DFT results

- free-standing wz-ZnO(0001) (bulk space group P6_3mc, thickness of 10 cation layers), cell: 2×2, cell area: 36 Å², adsorbates per cell: 2 × (F⁻ on positive face + H⁺ on negative face): LDA on r2SCAN+rVV10 geometries (remark: not checked against measurements) surface formation energy (mean of both faces, relative to the crystal and free HF at 0 K) 0.38 J/m², 0 K formation energy E_form relative to wurtzite bulk (P63mc) and HF(g) 42.6 meV per cation, reaction energy relative to the bare film per pair of charges added to the surfaces, with uptake of HF (negative if favorable) -3.356 eV